First-principles data

1. Ge2Ga2Te5 (P-3m1): r2SCAN meta-GGA (remark: doubtful: it includes the strain energy of another functional's geometry) enthalpy of formation -0.12 eV per atom